Computed values

TiFe$_4$Al$_8$ (No. 139)
functional: DFT (r2SCAN)
ħω_p: 3.53 eV
RMS Fermi velocity: 4.11 ×10⁵ m/s
ρλ: 18.4 ×10⁻¹⁶ Ω m²
minimum unscreened plasma frequency: 2.71 eV
maximum plasma energy ħω_p: 3.88 eV
resistivity scaling figure of merit ρλ for the best axis: 15.4 ×10⁻¹⁶ Ω m²

Sr$_2$AgSn$_3$ (No. 8)
functional: DFT (r2SCAN)
color coordinate L*: 79
CIELAB red-green coordinate a*: -1
CIE 1976 b* coordinate: -2
C*$_{ab}$: 2

Sr$_6$Pd$_2$PtN (No. 14)
functional: DFT (r2SCAN)
mean Bader charge on strontium atoms: 1.28 e
mean Bader charge on palladium atoms: -1.86 e
mean Bader charge on platinum atoms: -1.93 e
mean Bader charge on nitrogen atoms: -2.02 e

Zr$_3$Cu$_4$P$_2$ (No. 189)
functional: DFT (r2SCAN)
partial DOS of Zr 4d states at E$_F$ per eV and Zr atom: 0.80
partial DOS of Cu 3d states at E$_F$ per eV and Cu atom: 0.096
partial DOS of P 3p states at E$_F$ per eV and P atom: 0.077

LaYIr4Si4 (P4/mmm)
functional: DFT (r2SCAN)
mean Bader atomic volume of lanthanum: 19.7 Å3
mean Bader atomic volume of yttrium: 14.4 Å3
mean Bader atomic volume of iridium: 21.6 Å3
mean Bader atomic volume of silicon: 12.4 Å3

Cd2RhNpO8 (Cmmm)
functional: DFT (r2SCAN)
effective electron mass in the b direction: 48 m0

Ca$_5$Mn$_8$O$_{13}$ (No. 160)
functional: r2SCAN+U
E_above_hull: 24 meV atom⁻¹
volumetric mass density: 4.53 g cm⁻³

Mg2ZnF6 (Pnnm)
functional: DFT (r2SCAN)
zinc 3d occupation number per atom: 10
DOS-weighted average of E − E$_{VBM}$ over occupied Zn 3d states: -2.64 eV
fluorine 2p occupation number per atom: 5.8
DOS-weighted average of E − E$_{VBM}$ over occupied F 2p states: -2.41 eV

SrNiAl$_3$ (No. 62)
functional: DFT (r2SCAN)
remark: metallic, and in good metals electrons carry most of the heat
ratio of bulk modulus to shear modulus: 1.53
longitudinal wave velocity: 5.78 km/s
transverse sound velocity: 3.42 km/s
average elastic wave velocity v$_m$: 3.78 km/s
Debye temperature: 422 K
minimum lattice thermal conductivity κ$_{min}$: 0.98 W/(m·K)

Y$_2$ScAlN (No. 123)
functional: DFT (r2SCAN)
partial DOS of Y 4d states at E$_F$ per eV and Y atom: 0.67
partial DOS of Sc 3d states at E$_F$ per eV and Sc atom: 0.90
partial DOS of Al 3p states at E$_F$ per eV and Al atom: 0.028
partial DOS of N 2p states at E$_F$ per eV and N atom: 0.035

RuPdAl$_2$ (No. 123)
functional: DFT (r2SCAN)
ruthenium 4d occupation number per atom: 7.7
band center ε_4d − E$_F$ of occupied Ru states: -2.51 eV
palladium 4d occupation number per atom: 9.3
band center ε_4d − E$_F$ of occupied Pd states: -4.03 eV
aluminum 3p occupation number per atom: 2.0
band center ε_3p − E$_F$ of occupied Al states: -4.22 eV

Sr6Sb3O2 (I4/mmm)
functional: r2SCAN+rVV10
atomic volume: 29.8 Å^3/atom